Simulation summary

Q: What does r2SCAN+rVV10 give for AlMe2Cl adsorbed on bare β-Mo2N(001) (molecularly adsorbed at 0.69 per nm²) (remark: the surface is metastable, as it has a lower form)?
A: The net Bader charge on the adsorbate is -0.21 e and the work function change on adsorption is -0.07 eV.

Task: estimate the rev-vdW-DF2 result for adsorbed cyclo-CCCH₂CHCHCCH₂CH on the (211) surface of rhodium.
Answer: net Bader charge on the adsorbate -0.63 e, work function change on adsorption (one adsorbate per 1.07 nm²) -0.69 eV and highest harmonic wavenumber of the adsorbate 2973 cm-1